Calculations on Cu₃In₂YO₆ (No. 12) (under uniaxial strain of -1.2% in the [001] direction) with DFT-PBEsol yield a distance from indium to the furthest atom in its first coordination sphere of 2.194 Å and a strain averaged over the two transverse directions of 0.541 %. With DFT-PBEsol, we obtain for NiPt₂CoFe₄ (No. 8) a DOS near E_F (about ±0.2 eV) of 0.851 states/eV per atom, a DOS spin polarization near E_F of -40.19 % and a largest atomic spin magnetic moment of 2.777 μB. With rev-vdW-DF2, we obtain for T-phase bismuth iron oxide (+4.5% isotropic strain within the (001) plane) a largest atomic spin magnetic moment of 3.676 μB, an energy relative to the unstrained structure of 27.68 meV atom⁻¹ and an average in-plane stress (σ_xx + σ_yy)/2 (tensile > 0) of 6.878 GPa. Experimentally, unstrained BiFeO3 (perovskite, R3c) has an ordered moment of 3.7 μB (for Fe, neutron diffraction). With DFT (LDA), we obtain for BiMnTe₃ (No. 12) (remark: doubtful) a DOS near E_F (about ±0.2 eV) of 0.249 states/eV per atom. With r2SCAN+D3(BJ), we obtain for MoWTaS₆ (No. 156) (+0.75% isotropic strain within the (0001) plane) a volume of 18.5 Å³/atom. With PET-OMat-S (machine-learned potential), we obtain for PbBaH₄ (No. 187) (remark: without LO-TO splitting) a highest Γ-point phonon frequency of 1080 1/cm. Calculations on In₆PAs₅ (No. 8) (-4.5% isotropic strain within the (100) plane) with DFT-PBEsol yield an energy relative to the unstrained structure of 29.13 meV atom⁻¹ and an average in-plane stress (σ_xx + σ_yy)/2 (tensile > 0) of -3.940 GPa. With DFT-PBEsol, we obtain for β′-ZnAg (Pm-3m) a DOS near E_F (about ±0.2 eV) of 0.240 states/eV per atom and a mean Fermi speed of 14.16 10⁵ m/s. With DFT-PBEsol, we obtain for BAl₅N₆ (No. 156) a D_calc of 3.262 g/cc, a mean distance to the closest neighbouring atom of 1.807 Å, a length of lattice vector a of 3.022 Å, a cell length c of 14.79 Å and a mean distance d_avg of the 4 nearest atoms from the B site of 1.745 Å. With Tersoff (force field), we obtain for Ge₃Si (No. 156) (remark: without LO-TO splitting) a highest Γ-point phonon frequency of 429 1/cm. Calculations on orthorhombic magnesium germanium nitride (No. 33) (-1.5% isotropic strain within the (001) plane) with TPSS yield a harmonic mean of the directional hole effective masses of 0.603 m_0. With DFT-r2SCAN, we obtain for In₆AsSb₅ (No. 156) a volume of 34.1 Å³/atom.